DFT results

formula	case	theory	remark	calculated harmonic O-H stretch frequency [cm-1]	interatomic distance of the O–H bond [angstrom]	net atomic charge of H from Bader analysis [e]
hydrogen interstitial defect in a-In-Mg-O, In/Mg = 5/1	charge state +1, H forms a hydroxyl on an O with one Mg (2.06 Å) and two In neighbours (2.26, 2.34 Å), nearest other O 1.87 Å from H	r²SCAN	a learned potential made the glass; this method's wavenumbers just missed their lab check	3548	0.975	0.58
amorphous indium gallium tin oxide (In:Ga:Sn = 4:1:1 in atomic ratio) with interstitial hydrogen	q = +1, hydroxyl site: O coordinated by In (2.15 Å), In (2.21 Å), In (2.60 Å), next O 1.63 Å away from H	r²SCAN	a learned potential made the glass; this method's wavenumbers just missed their lab check	2985	1.001	0.62
hydrogen interstitial defect in a-In-Si-O, In/Si = 5/1	q = +1, H attached to an O that binds In at 2.09 Å and 2.18 Å, with the second-nearest O 1.55 Å from H	r²SCAN	a learned potential made the glass; this method's wavenumbers just missed their lab check	3048	0.998	0.63
amorphous indium silicon zinc oxide (In:Si:Zn = 3:1:2 in atomic ratio) with interstitial hydrogen	q = +1, O–H group with O–Zn = 1.95, 2.02 Å, O–In = 2.30 Å, H···O = 1.58 Å to the next O	r²SCAN	a learned potential made the glass; this method's wavenumbers just missed their lab check	2577	1.027	0.63